{"compound": "wurtzite gallium(III) nitride", "space_group": "P63mc, No. 186", "system": "N-Mn pair (N_i–Mn_Ga), charge 0, spin 5/2, about C1 symmetry, nucleus: Mn with 5 N at 1.89 to 2.07 Å, part of the defect and with the most spin", "method": "HSE06", "remark": "transition-metal guests' couplings missed their lab check; a state with opposed spins is lower; not HSE06's ground state; the orbital term is left out, and may be large", "⁵⁵Mn isotropic hyperfine coupling constant [MHz]": -89.1, "axial hyperfine constant b(⁵⁵Mn) (A∥ = A_iso + 2b) [MHz]": -17.7}
{"compound": "ordered Hf0.5Zr0.5O2", "space_group": "Pc, No. 7", "system": "Hf-site Mn (Mn_Hf), polar orthorhombic phase, Hf and Zr in alternate (001) planes, charge +1, spin 2, about C1 symmetry, nucleus: Mn with 6 O at 1.87 to 1.99 Å, part of the defect and with the most spin", "method": "r²SCAN on HSE06 geometries", "remark": "transition-metal guests' couplings missed their lab check; a state with opposed spins is lower; the ground state is unsure; the orbital term is left out, and may be large", "⁵⁵Mn isotropic hyperfine coupling constant [MHz]": -87.3, "axial hyperfine constant b(⁵⁵Mn) (A∥ = A_iso + 2b) [MHz]": -5.20}